According to HSE06@PBE, a neutral interstitial F atom in rhombohedral Al3CdGaO8Zn (R3m) (28-atom simulation cell) (remark: doubtful) has a calculated widest gap in the density of states around EF of 2.554 eV.
According to DFT-HSE06, S substituting for Cl in K2PdCl6 (Fm-3m) (16.7% S) (remark: doubtful) has a calculated widest gap in the density of states around EF of 1.066 eV, a total spin moment ms of the cell of 0.000 μB and a maximum local spin moment of 0.000 μB.